Simulation summary

| formula | symmetry | system | method | remark | result |
|---|---|---|---|---|---|
| Ca2MgPt7P3 | I-4m2 | neutral Pt-on-P antisite (4-fold site), 26-atom cell | DFT (r2SCAN) | - | mean radial displacement of the defect's first coordination shell (positive outward) 0.202 Å; displacement d_max of the most displaced host atom 0.214 Å |
| NiIrGe2Si2 | No. 166 | Al substituting for Ge (AlGe), substituted fraction x = 1/8 | BLYP | - | D(E) averaged from about 0.4 eV below to about 0.4 eV above EF 0.309 states/eV per atom |
| Mo6W5Ta | No. 71 | - | EAM (force field) | - | atomic volume 16 A^3/atom |
| Pd3Cu2 | P4/mmm | (110) surface, 7.7 Å film | hybrid DFT (HSE06) | - | calculated electronic band gap 0.0 eV |
| Ag4Pd5Pt(110) surface | No. 123 | 5.9 Å thick layer | HSE12s | doubtful: it includes the strain energy of another functional's geometry | surface energy σ 1.2 J m-2 |
| PbZnTe2 | - | neutral Te vacancy (next to 3 Pb) in a sheet, 36-atom cell, from the pure elements | hybrid DFT (HSE06) | doubtful: it includes the strain energy of another functional's geometry | formation energy E_f 2.0 eV |
| Ru2FeAl | P4/mmm | neutral Fe-on-Al antisite, 32-atom cell | DFT-PBEsol | - | D(E) averaged from about 0.4 eV below to about 0.4 eV above EF 0.757 states/eV per atom; degree of spin polarisation around EF 3.76 %; total spin moment ms of the cell 26.3 μB; max. atomic spin moment ms 2.733 μB |
| Pd4Ti | No. 87 | - | EAM (force field) | - | atomic volume 16 A^3/atom |
| stannite ZnCu2GeS4 | - | Si substituting for Zn (SiZn), substituted fraction x = 1/4 | r²SCAN+rVV10 | - | calculated HOMO-LUMO energy gap ΔEHL 0.000 eV |
| ZrAuCu | P-6m2 | - | hybrid DFT (HSE06) | - | D(E) averaged from about 0.4 eV below to about 0.4 eV above EF 0.514 states/eV per atom |
| RaSb2O6 | C2/m | - | DFT (r2SCAN) | - | atomic volume 16 A^3/atom |
| Zn2IrTa(100) surface | No. 119 | 4.2 Å thick layer | PET-OMat-S (machine-learned potential) | - | surface energy σ 1.6 J m-2 |
| PdSrAs(11-20) surface | No. 194 | 4.2 Å thick layer | DFT-PBEsol | - | mean nearest-neighbour distance 2.581 Å; film thickness (nucleus to nucleus) 2.795 Å; shortest interatomic distance 2.373 Å |
| Cu3LaGe2(10-10) surface | No. 194 | 10.6 Å thick layer | HSE12 | doubtful: it includes the strain energy of another functional's geometry | surface energy σ 1.4 J m-2 |
| SrCa2Ga2 | P4/mbm | La substituting for Sr, 1 in 6 | DFT (r2SCAN) | doubtful | ΔE_sub -0.1 eV |
| AlCu5Co | No. 107 | - | SevenNet-0 (machine-learned potential) | - | formation energy per atom 0.0 eV per atom |